## C (Fd-3m), interstitial Si, charge -1, 1 unpaired electron
r2SCAN + T-matrix results
remark: not checked against measurements; leaves out scattering by the defect's spin or reorientation
f_res,min from the phonon scattering phase shifts, sharp or broad resonance: 8.3 THz

## 4H-CSi, Mn on the C site, 4H polytype, quasi-cubic (k) C site, charge +1, 2 unpaired electrons, Mn relaxed off the site, like an interstitial beside a vacancy
r2SCAN + T-matrix results
remark: not checked against measurements; the defect's scattering is probably a little low; a charged defect's resonance can depend on the cell's size; leaves out scattering by the defect's spin or reorientation
f_res,min from the phonon scattering phase shifts, sharp or broad resonance: 4.9 THz

## beta-Si3N4, H atom occupying a N lattice site (H(N)), 2c (on the threefold axis) N site, charge +2
PBEsol (partly with r2SCAN force constants) + T-matrix results
remark: not checked against measurements; the defect's scattering is probably a little low; a charged defect's resonance can depend on the cell's size; this method makes the pure crystal's conductivity far too high; rough, as a distortion around the defect is nearly unstable
f_res,min from the phonon scattering phase shifts, sharp or broad resonance: 3.6 THz

## c-BP, Ta atom occupying a B lattice site (Ta(B)), charge +2, Ta relaxed off the site
r2SCAN + T-matrix results
remark: not checked against measurements
f_res,min from the phonon scattering phase shifts, sharp or broad resonance: 3.0 THz

## ZnInGaO4 (R3m), B on Ga's site, ordered model, charge +2, B relaxed off the site
r2SCAN + T-matrix results
remark: not checked against measurements; the defect's scattering is probably a little low; a charged defect's resonance can depend on the cell's size; the real, disordered material conducts heat much less well
f_res,min from the phonon scattering phase shifts, sharp or broad resonance: 2.5 THz

## MgO (magnesium oxide) (#225), Sc atom occupying a Mg lattice site (Sc(Mg)), charge +1
r2SCAN + T-matrix results
remark: not checked against measurements; the defect's scattering is probably a little low; a charged defect's resonance can depend on the cell's size
f_res,min from the phonon scattering phase shifts, sharp or broad resonance: 11 THz

## diamond-cubic Ge (#227), interstitial Co atom (Co(i)), charge +1, 2 unpaired electrons
HSE06 (partly with r2SCAN force constants) + T-matrix results
remark: not checked against measurements; leaves out scattering by the defect's spin or reorientation
f_res,min from the phonon scattering phase shifts, sharp or broad resonance: 3.7 THz

## β-Ga2O3, interstitial N atom (N(i)), neutral, 1 unpaired electron
r2SCAN + T-matrix results
remark: not checked against measurements; leaves out scattering by the defect's spin or reorientation
f_res,min from the phonon scattering phase shifts, sharp or broad resonance: 3.9 THz